DFT results

## W(110) (clean surface), tetrakis(dimethylamido)hafnium adsorbed on a full inhibitor layer of 1-hexene (bound by BuCHCH2 → C6H11* + ½ H2; 3.4 per nm²), A = 1.48 nm², P = 10 Pa
transition-state theory on rev-vdW-DF2//r²SCAN+rVV10 results
remark: not checked against measurements; with estimated vibrations
log₁₀ of the equilibrium fractional surface coverage of the undissociated molecule at 250 °C, reactions excluded: -8.6

## F-terminated amorphous HfO2 (6.7 F nm⁻²), MoCl5 adsorbed on a full inhibitor layer of butanethiol (bound by BuSH + F* → C4H9S* + HF; 4.2 per nm²), less one molecule per cell,, slab cell with a surface area of 1.19 nm²
transition-state theory on HSE06-D3(BJ)//r²SCAN+rVV10 results
remark: not checked against measurements; one patch of a glass that a learned potential made; the slab has a lower form; with estimated vibrations
Arrhenius activation energy for molecular desorption (400 °C): 1.11 eV
lg(k_des/s⁻¹), molecular desorption, T = 250 °C: 7.8
lg(k_des/s⁻¹), molecular desorption, T = 400 °C: 10.2
lg(k_des/s⁻¹), molecular desorption, T = 550 °C: 11.8

## bare TiN(100), MoCl5 adsorbed on a full inhibitor layer of butanoic acid (bound by nPrCOOH → C4H7O2* + ½ H2; 5.6 per nm²), 1.78 nm² cell
transition-state theory on optB88-vdW//r²SCAN+rVV10 results
remark: not checked against measurements; each molecule is taken to wait as the bound ion; the adsorbed precursor is ionized, so this holds only at about one per cell; with estimated vibrations
Arrhenius activation energy for molecular desorption (400 °C): 1.47 eV
lg(k_des/s⁻¹), molecular desorption, T = 250 °C: 2.7
lg(k_des/s⁻¹), molecular desorption, T = 400 °C: 5.9
lg(k_des/s⁻¹), molecular desorption, T = 550 °C: 7.8

## α-cristobalite SiO2(101) with 4.9 single silanols per nm², reaction O-H* + Mo(PhEt)2 → O-Mo(PhEt)(PhEt·H)* (Mo(PhEt)2 = bis(ethylbenzene)molybdenum), 1.63 nm² cell
optB88-vdW//r²SCAN+rVV10 results
remark: r2SCAN+rVV10 missed its lab check on barriers; a lower path may exist
activation barrier relative to the adsorbed state: 1.36 eV
TS energy relative to separated reactants: 0.15 eV